Within HSE06, V_As^{0} in tetragonal Al2 As2 In1 N1 [I-4m2] (supercell size: 30 atoms, reference: pure elements) (remark: doubtful: it includes the strain energy of another functional's geometry) is found to have an E_f of 1.3 eV.